Computed values

Task: estimate the RPBE result for normal Zn-O bond near the interface of a-SiO2 on a-InGaZnO4 (0.6 Å into the amorphous SiO2 from interface 1, total charge 0, reaction: Zn-O + H2 → Zn-H + H-O) (remark: one path at one site in one model; not checked against measurements).
Answer: forward activation energy 2.63 eV, reverse barrier 0.22 eV and total-energy change from initial to final state 2.41 eV

Q: What does r²SCAN+rVV10 give for a Si dangling bond (backed by three Si) near the interface of SiO2 on Si0.75Ge0.25(001) strained to Si (0.8 Å into the Si0.75Ge0.25 from interface 2, total charge 0, reaction: Si-H + HF → Si-F + H2) (remark: one path at one site in one model; not checked against measurements)?
A: The forward activation energy is 1.42 eV, the reverse barrier is 1.77 eV and the total-energy change from initial to final state is -0.35 eV.

Task: estimate the r²SCAN+rVV10 result for an N DB with three Ga back bonds near the Al2O3/(0001) GaN interface (1.0 Å into the GaN from interface 2, the N face, (000-1), of GaN against Al2O3, total charge 0, reaction: N• + H2 → N-H + H) (remark: one path at one site in one model; the start is hardly a minimum; not checked against measurements).
Answer: forward activation energy 0.00 eV and total-energy change from initial to final state -0.50 eV

Task: estimate the RPBE result for a near-interface Si dangling-bond defect backed by one N and two C at nitrided SiO2 on 4H-SiC(11-20) (0.6 Å into the 4H-SiC from interface 1, total charge 0, reaction: Si• + NH3 → Si-NH2 + H) (remark: one path at one site in one model; the bonds that change differ from those named; not checked against measurements).
Answer: forward activation energy 1.34 eV, reverse barrier 0.01 eV and total-energy change from initial to final state 1.33 eV

Q: What does HISS give for an O vacancy near the interface of nitrided SiO2 on Si(001) (0.2 Å into the amorphous SiO2 from interface 1, total charge 0, reaction: Si-Si + H2 → Si-H + H-Si) (remark: one path at one site in one model; an end point may not be fully relaxed; more than one step, with one saddle converged; the path dips below its start; not checked against measurements)?
A: The forward activation energy is 1.67 eV.